First-principles data

r2SCAN with HSE06 band edges gives YSi on GaSb(110) (remark: this method failed a lab check: a barrier's change between two contacts on one III–V crystal; this method failed a lab check: a barrier's change between two nitrides or other such compounds on Si or Ge) an n-type Schottky barrier of 0.26 eV and a p-type Schottky barrier of 0.28 eV.